Calculated properties

MgHg2O3 (space group #164) was studied in r2SCAN meta-GGA, where its volume per atom equals 12.7 Å³/atom.